1. C₁₄H₁₄AgN₅O₃ [P2/c]: r²SCAN+rVV10 n(N 2p) per atom summed over filled states 3.1, mean energy of the filled nitrogen 2p states measured from the valence band edge -5.20 eV, n(H 1s) per atom summed over filled states 0.7, mean energy of the filled hydrogen 1s states measured from the valence band edge -6.12 eV
2. LiMn₂SnO₆ [P1]: r²SCAN+U shifted to the HSE06 gap long-wavelength limit of the optical refractive index n∞ 2.47, high-frequency relative permittivity 6.09, refractive index at a wavelength of 589 nm 2.82, birefringence Δn at long wavelengths 0.072, optical anisotropy Δn (589 nm) 0.616, direct-transition absorption onset at α = 1 × 10⁴ cm⁻¹ 1.62 eV
3. GaAl₂VO₆ [R3]: r²SCAN+U shifted to the HSE06 gap ordinary refractive index at 589 nm 1.92, index of refraction along c at a wavelength of 589 nm 1.88
4. V₂SiTe₄ [P2₁/c]: r²SCAN+rVV10 Si–Te nearest-neighbor distance 2.65 Å, V–Si nearest-neighbor distance 2.68 Å
5. Cs₄Fe₂O₅ [C2/c]: r²SCAN+U ΔE_hull 0.0 meV atom⁻¹, crystallographic density Dx 4.83 g cm⁻³
6. CaPd₂Al [P6₃/mmc]: DFT (r2SCAN) incompressibility 65 GPa
7. NiCu₂ [Pnma]: DFT (r2SCAN) Ni 3d PDOS at EF (states/eV/Ni atom) 0.97, Cu 3d PDOS at EF (states/eV/Cu atom) 0.13
8. Cs2LaPuSe4 [P2/m]: r²SCAN+rVV10 magnitude of the spin contribution to the plutonium magnetic moment in the presence of SOC 4.66 μB, total spin moment (SOC included) 4.85 μB per formula unit
9. Sr₂Ru₂Ge₂N [C2/m]: DFT (r2SCAN) imaginary part of the interband dielectric function at 3 eV 10, imaginary part of the interband dielectric function at 5 eV 4.9
10. In₆SnI₈ [R3̄]: r²SCAN+rVV10 mean Bader effective charge QB of In 0.64 e, mean Bader effective charge QB of Sn 0.95 e, mean Bader effective charge QB of I -0.60 e
11. ScRuP [P6̄2m]: DFT (r2SCAN) width of the hyperbolic region 1.14 eV, mean imaginary part of the interband dielectric function from 800 to 2500 nm 12
12. CoPt [Cmcm]: DFT (r2SCAN) incompressibility 233 GPa
13. ordered TlI₀.₄Br₀.₆ [C2/m]: r²SCAN+SOC r²SCAN energy gap with spin-orbit interaction 2.07 eV
14. SrMg₄In₈ [I4/mmm]: DFT (r2SCAN) Vzz at the Sr nucleus 1.45 ×10²¹ V/m², EFG asymmetry (Sr) 0.00, magnitude of CQ(Sr) 10.7 MHz, highest nuclear quadrupole resonance frequency of strontium 1.78 MHz, Vzz at the Mg nucleus -0.27 ×10²¹ V/m², EFG asymmetry (Mg) 0.52
15. GaSiAsTe [P3m1]: r²SCAN+rVV10 VB1–VB2 splitting 0.75 eV
16. Ca₈As₅S [I4̄]: r²SCAN+rVV10 worst-axis resistivity scaling figure of merit ρ0 × λ 47.8 ×10⁻¹⁶ Ω m²
17. Cs₄MnSbCl₁₂ [P4/mmm]: r²SCAN+U+rVV10 theoretical band-gap energy 0.12 eV
18. Hf₂NiAl₃ [P6₃/mmc]: DFT (r2SCAN) saturation magnetization 0.16 T, spin polarization ratio at the Fermi level -24 %
19. Ca₂Cu₃Si₅ [Ibam]: DFT (r2SCAN) worst-axis resistivity scaling figure of merit ρ0 × λ 106 ×10⁻¹⁶ Ω m²
20. La6PTe3S2 [C2/m]: r²SCAN+rVV10 wavelength of the reflectance dip 600 nm, reflectance R(λ_dip) 12 %
21. Cu3CoF8 [P1]: r²SCAN+U mean Cu Bader volume 9.5 Å3, mean Co Bader volume 9.2 Å3, mean F Bader volume 14.3 Å3
22. Ca₆AlCr₃Si₆O₂₄ [C2/c]: r²SCAN+U effective density of states for holes at T = 300 K 4.9e+20 cm^-3, E(VB) − E(VB−1) in the spin channel of the valence-band maximum 0.00 eV, splitting between the highest spin-up and highest spin-down valence states 0.05 eV
23. EuSbO₂Br [Cmcm]: DFT (r2SCAN) conduction-band density-of-states effective mass 0.91 m0, 300 K effective density of conduction-band states NC 2.2e+19 cm^-3, separation between the lowest conduction band and the next one of the same spin 0.28 eV, ΔE from CBM to opposite-spin CBM 0.06 eV, E(VB) − E(VB−1) in the spin channel of the valence-band maximum 0.00 eV, splitting between the highest spin-up and highest spin-down valence states 2.91 eV
24. FeRuP₄ [P2/m]: DFT (r2SCAN) hydrostatic pressure coefficient of the energy gap -2.7 meV/GPa, theoretical band gap volume deformation potential 0.51 eV, theoretical slope of the minimum direct gap vs. ln(V/V0) -0.82 eV, bulk modulus under hydrostatic loading 189 GPa